First-principles data

Crystal  Symmetry  Method  Result
BaB5O7F3  Cmc21  HSE06 hybrid DFT  calculated min. direct gap 8.48 eV; calculated SOC-corrected band gap 8.48 eV
CoGa2Br6Cl2  C2/m  HSE06 hybrid DFT  calculated min. direct gap 3.75 eV